r²SCAN gives Si: the Si(001) surface with 2 Br and 2 Si added, structure 12007f an energy from the start of -0.43 eV.